Computed values

WNb (Cmmm), on the lattice of WMo; r2SCAN; B0 326 GPa
Ca1 In3 Na1 P4 (#215); PBE+D4; B0 51 GPa
Al1 Ge1 Sc3 (#221); PET-OMat-S (machine-learned potential); B0 60 GPa
Fe3 Ni1 (#221), constrained to the Fe₃Pt lattice; EAM (force field); B0 111 GPa